First-principles data

## Li2SnN2 [P-3m1], +0.5% uniaxial strain along [0001]
PBEsol results
lowest optical-branch frequency at the BZ center (negative for an imaginary mode): 253.9 cm-1
orientationally averaged electronic relative permittivity ε_r,∞: 6.276
directionally averaged long-wavelength refractive index: 2.505
optical anisotropy Δn (n_e − n_o): -0.298

## trigonal CaBe2CS [P3m1, no. 156], +3.6% biaxial strain parallel to (0001), zero out-of-plane strain
SevenNet-l3i5 (machine-learned potential) results
lowest optical-branch frequency at the BZ center (negative for an imaginary mode): 151.8 cm-1

## tetragonal TaSi3Ge4 [P-4m2, no. 115]
GFN1-xTB (tight binding) results
lowest optical-branch frequency at the BZ center (negative for an imaginary mode): 22.31 cm-1

## rhombohedral HfSnO4 [R-3m, no. 166]
PBEsol results
lowest optical-branch frequency at the BZ center (negative for an imaginary mode): 111.7 cm-1
orientationally averaged electronic relative permittivity ε_r,∞: 5.432
directionally averaged long-wavelength refractive index: 2.331
optical anisotropy Δn (n_e − n_o): -0.053

## WMoS2Se2, ultrathin sheet, +1.6% uniaxial strain along the shortest lattice vector
PET-MAD-S 1.6+D3(BJ) (machine-learned potential) results
lowest optical-branch frequency at the BZ center (negative for an imaginary mode): 119.0 cm-1

## cubic FeCoNi2 [Fm-3m, no. 225]
PBEsol results
lowest optical-branch frequency at the BZ center (negative for an imaginary mode): 154.2 cm-1

## Ru4GeSi3 [R3]
SevenNet-0 (machine-learned potential) results
lowest optical-branch frequency at the BZ center (negative for an imaginary mode): 77.29 cm-1

## monoclinic YScAl2N4 [P2/m, no. 10]
SevenNet-l3i5 (machine-learned potential) results
lowest optical-branch frequency at the BZ center (negative for an imaginary mode): 74.49 cm-1

## monoclinic WGeSi2O8 [C2/m, no. 12]
PET-MAD-S 1.6 (machine-learned potential) results
lowest optical-branch frequency at the BZ center (negative for an imaginary mode): 156.4 cm-1

## zinc-blende SiGe, +1.5% biaxial strain parallel to (001)
PBEsol results
lowest optical-branch frequency at the BZ center (negative for an imaginary mode): 397.3 cm-1

## orthorhombic B2Al3P2As3 [Imm2, no. 44]
PET-MAD-S 1.6 (machine-learned potential) results
lowest optical-branch frequency at the BZ center (negative for an imaginary mode): 82.27 cm-1

## LiNbO3 [R3m]
PBE results
lowest optical-branch frequency at the BZ center (negative for an imaginary mode): 153.4 cm-1
orientationally averaged electronic relative permittivity ε_r,∞: 4.765
experiment: LiNbO3 (R3c): electronic permittivity 4.5 (single crystal, at 1060 nm, square of refractive index at 1.06 um)

## cubic Cs2NaAgF6 [Fm-3m, no. 225]
PET-MAD-S 1.6 (machine-learned potential) results
lowest optical-branch frequency at the BZ center (negative for an imaginary mode): -91.90 cm-1

## tetragonal NaAgCl2 [P4/mmm, no. 123], +0.8% biaxial strain parallel to (110)
PBEsol results
lowest optical-branch frequency at the BZ center (negative for an imaginary mode): 49.97 cm-1
orientationally averaged electronic relative permittivity ε_r,∞: 3.978
directionally averaged long-wavelength refractive index: 1.995

## Cd4HgS5 [Imm2]
Stillinger-Weber (force field) results
lowest optical-branch frequency at the BZ center (negative for an imaginary mode): 66.08 cm-1

## trigonal TiMoN2 [P-3m1, no. 164]
MACE-MPA-0 (machine-learned potential) results
lowest optical-branch frequency at the BZ center (negative for an imaginary mode): 64.81 cm-1

## In2GaAsSb2 [P3m1], at 1.5 GPa
PBE results
lowest optical-branch frequency at the BZ center (negative for an imaginary mode): 32.56 cm-1

## rhombohedral Cd2PCl [R3m, no. 160]
PET-OMat-S (machine-learned potential) results
lowest optical-branch frequency at the BZ center (negative for an imaginary mode): 36.14 cm-1

## MoS2, ultrathin sheet, +3% uniaxial strain along the shortest lattice vector, other dimensions fixed
non-SCC DFTB+LJ (tight binding) results
lowest optical-branch frequency at the BZ center (negative for an imaginary mode): 477.4 cm-1

## tetragonal ScGaN2 [P4/mmm, no. 123]
PET-OMat-S (machine-learned potential) results
lowest optical-branch frequency at the BZ center (negative for an imaginary mode): 93.47 cm-1

## rhombohedral RuFe3Si4 [R3, no. 146], +1% biaxial strain parallel to (0001), zero out-of-plane strain
PBEsol results
lowest optical-branch frequency at the BZ center (negative for an imaginary mode): 184.4 cm-1

## hcp Li, [11-20], [1-100] shear strain component = +5.4%
PBE+D3 results
lowest optical-branch frequency at the BZ center (negative for an imaginary mode): 110.8 cm-1

## cuprite Cu2O, +2.4% biaxial strain parallel to (111), zero out-of-plane strain
PET-OMAD-S (machine-learned potential) results
lowest optical-branch frequency at the BZ center (negative for an imaginary mode): 18.20 cm-1

## Si2GeSn [Pm], +4.5% biaxial strain in the (010) plane, other dimensions held
PBE results
lowest optical-branch frequency at the BZ center (negative for an imaginary mode): 52.76 cm-1

## cubic PdMnSb [F-43m, no. 216], keeping the NiMnSb lattice
PET-OMat-S (machine-learned potential) results
lowest optical-branch frequency at the BZ center (negative for an imaginary mode): 206.6 cm-1

## trigonal TaHfCN [P3m1, no. 156]
PET-OMat-S (machine-learned potential) results
lowest optical-branch frequency at the BZ center (negative for an imaginary mode): 97.60 cm-1

## WMoTe4, ultrathin sheet, under an in-plane biaxial strain of +0.8%
PET-MAD-S 1.6 (machine-learned potential) results
lowest optical-branch frequency at the BZ center (negative for an imaginary mode): 65.40 cm-1

## monoclinic IrNi3Si4 [Pm, no. 6]
MACE-MPA-0 (machine-learned potential) results
lowest optical-branch frequency at the BZ center (negative for an imaginary mode): 107.3 cm-1

## rhombohedral PdNiSi4 [R-3m, no. 166]
PBE results
lowest optical-branch frequency at the BZ center (negative for an imaginary mode): 72.36 cm-1

## cubic HfTa2 [Fd-3m, no. 227], keeping the HfV2 lattice
revPBE results
lowest optical-branch frequency at the BZ center (negative for an imaginary mode): 78.67 cm-1

## cubic Cu4ICl3 [P-43m, no. 215], -2% biaxial strain parallel to (111)
r2SCAN results
lowest optical-branch frequency at the BZ center (negative for an imaginary mode): 29.79 cm-1

## rhombohedral KAsF6, +3% uniaxial deformation along [11-20]
PBE results
lowest optical-branch frequency at the BZ center (negative for an imaginary mode): 27.37 cm-1
orientationally averaged electronic relative permittivity ε_r,∞: 1.936
directionally averaged long-wavelength refractive index: 1.391